Compound & Case & Functional & e²qQ/h for ⁶⁹Ga [MHz] & Atomic spin population (Voronoi partitioning) [electrons] \\
\hline
GaN & boron substitutional on gallium neighboring an aluminum substitutional on gallium, charge +1, spin 1/2, about Cs symmetry, nucleus: Ga with 4 N at 1.93 to 1.95 Å, 1.94 Å from the atom with the most spin, mean of 2 alike & r²SCAN on HSE06 geometries & 12.2 & -0.007 \\